| Formula | Symmetry | System | Theory | Remark | Result |
|---|---|---|---|---|---|
| the reaction Si3H8* → SiH3SiH2* + SiH3* on Si-terminated IrSi(011) (axes b < a < c) precovered with 7.6 Si per nm² | - | 1.57 nm² cell | harmonic transition-state theory on r2SCAN+rVV10//rev-vdW-DF2 | the same calculation in rev-vdW-DF2 missed its lab check on clean surfaces' barriers | log10 of the rate constant of the forward reaction in s⁻¹ at 200 °C 5.4; log10 of the rate constant of the forward reaction in s⁻¹ at 300 °C 6.6; log10 of the rate constant of the forward reaction in s⁻¹ at 400 °C 7.4; base-10 logarithm of the per-site reverse rate constant in s⁻¹ at 300 °C and unit coverages -5.0; log10 of the reactive sticking probability at 300 °C -5.2 |
| adlayer of dmap on Al/Cu-terminated η2-CuAl(001) (axes b < c < a) | - | 1.48 nm² cell, dmap: 1-dimethylamino-2-propoxide | rev-vdW-DF2 | not checked against measurements; lies above a mixture of thinner and denser layers in rev-vdW-DF2 | mean formation energy per adsorbate at 3.4 per nm², referenced to CH4(g), H2O(g), NH3(g) and H2(g) 2.91 eV |
| α-aluminium oxide | R-3c, rhombohedral | pair made of Ga replacing Al and Si replacing Al, charge 0, spin 1/2, about C3 symmetry, nucleus: O with 3 Al at 1.81 to 1.91 Å and 1 Ga at 1.96 Å, 1.96 Å from the atom with the most spin, mean of 3 alike | DD-PBE0 on HSE06 geometries | this charge is never the stable one | a_iso(¹⁷O) -173 MHz; anisotropic ¹⁷O hyperfine coupling constant b (A∥ = a + 2b) -17.8 MHz; ¹⁷O quadrupole coupling constant 1.78 MHz; spin-up minus spin-down electron count in the atom's Voronoi cell 0.113 electrons |
| interstitial H near the interface of Al2O3 on In0.5Ga0.5As(110) | - | 8.0 Å into the In0.5Ga0.5As from interface 2, the lower (110) face of In0.5Ga0.5As against Al2O3, bonded to 1 As at charge +1, bonded to 1 Ga at charge -1, Fermi level at the VBM of In0.5Ga0.5As, against H2 molecules | r2SCAN | one site in one model; its depth differs with its charge; not checked against measurements | defect formation energy E_f for q = +1 0.83 eV; defect formation energy E_f for q = -1 1.72 eV |
| fluorinated (110) face of rutile-phase SnO2 carrying 9.3 fluorine atoms per square nanometer | - | reaction Sn(OCH3)3* + F* + CH3OH(g) → Sn(OCH3)4* + HF(g) at a top Sn atom (originally bonded to 5 O and 1 F), 1.29 nm² slab cell | r2SCAN+rVV10 | not checked against measurements; a state may be metastable; sensitive to the slab's thickness | reaction energy ΔE for taking up the ligand 0.22 eV |
| α-cristobalite SiO2(101) surface with 4.9 single silanol groups per nm² | - | band of the O-H stretch of OH bonded to Si (one mode per cell) at the reacting site after the step O-SiMe3* + SiH2Cl2 → O-SiH2Cl* + SiMe3Cl (earlier: SiMe3(NMe2) binds at O-H and loses NMe2 as HNMe2), 1.6 nm² per periodic cell | PBEsol | such values missed their lab check in r2SCAN+rVV10; the product may have lower forms | ν̃_harm 3723 cm^-1 |
| reaction Ni(CH3CH(CH2)CH3)(tmeda)Cl* + H* → Ni(tmeda)Cl* + CH3CH(CH3)CH3* on Al-terminated NiAl(100) | - | tmeda: tetramethylethylenediamine | r2SCAN+rVV10//rev-vdW-DF2 | the same calculation in rev-vdW-DF2 missed its lab check; a lower path, on which other bonds change too, may exist; the barrier may be far too high, as the path may not begin at the reactant's lowest pose; only an estimate, as no saddle converged | activation barrier with respect to the separately adsorbed reactants 1.08 eV |
| near-interface N dangling bond back-bonded to two Si for Si3N4 on polar GaN faces | - | 2.7 Å into the amorphous Si3N4 from interface 1, the Ga face, (0001), of GaN against Si3N4, total charge 0, reaction: N-H + H′2 → N-H′ + HH′ | RPBE | one path at one site in one model; only one step of a longer route, starting from an intermediate; not checked against measurements | initial-state energy relative to the isolated neutral passivated site and gas-phase H2 1.17 eV |
| the gas-phase protolysis CrO2Cl2 + H2O2 → CrO2(OOH)Cl + HCl | - | - | CCSD(T)//ωB97X-D3(BJ) | the same calculation in ωB97M-V missed its lab check on transition metals' reaction enthalpies | ΔH_rxn at 298 K 5.2 kJ mol⁻¹ |
| magnesia | Fm-3m, cubic | pair made of Ti replacing Mg and a Mg-site vacancy, charge 0, atom: Ti with 6 O at 1.89 to 2.12 Å, part of the defect | PBEsol ΔSCF on r2SCAN geometries | such values missed their lab check, which had only other elements; less sure, as charge may have moved towards the hole | ΔEB(Ti 2p) relative to Ti_Mg (q = +2) -0.93 eV |
| hafnium orthosilicate | I41/amd, tetragonal | pair made of La replacing Hf and a Si antisite on the Hf site, charge -2, spin 1/2, about C1 symmetry, nucleus: O with 1 Si at 1.59 Å and 1 Hf at 2.09 Å, 2.66 Å from the atom with the most spin | r2SCAN on HSE06 geometries | - | ¹⁷O quadrupole coupling constant -2.51 MHz; spin-up minus spin-down electron count in the atom's Voronoi cell 0.061 electrons |
| Si0.5Ge0.5(100)-(2×1), with one H on each dimer atom | - | etch step (*Ge)(*Si)(*SiH)GeF + HF(g) + H2O(g) → (*Ge)(*SiH)GeF2 + *SiH + H2O(g) (HF breaking the Ge-Si back bond, with H2O as the proton's relay), at the Ge that starts bonded to F at 1.77, Si at 2.40, Si at 2.47 and Ge at 2.44 Å, whose 2.40 Å bond breaks, 1.22 nm² cell | rev-vdW-DF2//r2SCAN+rVV10 | not checked against measurements; one random arrangement of the alloy | E_coads (both molecules before reaction, negative when bound) -1.02 eV; reaction energy from separated reactants to separated products -0.09 eV; reaction energy before product desorption (relative to isolated reactants) -0.52 eV; desorption energy of the gas-phase product 0.43 eV |
| InGaZnO4:Sc (R3m, 11.1% substitution on the Ga site, [Sc] = 1.4×10²¹ cm⁻³) | - | crystal with separate Ga and Zn layers, neutral dopants in a periodic supercell, undoped r2SCAN lattice parameters, without SOC | r2SCAN | not checked against measurements | number of free carriers per dopant atom in the host bands 0.00 |
| diplatinum silicide | I4/mmm, tetragonal | free-standing 0.4 nm thick (001) film, 3 atomic planes, both outermost planes Si, [110] transport at 300 K | PBEsol + non-self-consistent spin-orbit coupling on rescaled r2SCAN geometries | not checked against measurements | ballistic-limit G/W 1.51 G₀/nm; G_ballistic/A 0.295 ×10¹⁵ S/m²; area-normalized ballistic conductance relative to bulk 0.573; conductivity relative to bulk at the same constant relaxation time 0.392 |
| 4H-silicon carbide | P63mc, hexagonal | pair made of S replacing C and vanadium replacing Si, 4H polytype, charge 0, spin 3/2, on the quasi-cubic site of C and the quasi-cubic site of Si, about Cs symmetry, nucleus: Si with 4 C at 1.81 to 1.91 Å, 3.2 Å from the atom with the most spin, mean of 2 alike | DD-PBE0 on HSE06 geometries | the isotropic part lacks core polarization | ²⁹Si isotropic hyperfine coupling constant -20.0 MHz; axial component b of the ²⁹Si hyperfine tensor (A∥ = a + 2b) -0.51 MHz |
| the reaction CHCHCHCHC* → CHCHC* + C2H2* on Si/Ti-terminated C54-TiSi2(131) (axes a < b < c) | - | - | optB88-vdW//rev-vdW-DF2 | the same calculation in rev-vdW-DF2 missed its lab check; the barrier may be too low, as DFT didn't follow the whole path | ETS − EIS, with the adsorbed reactant as initial state 1.21 eV |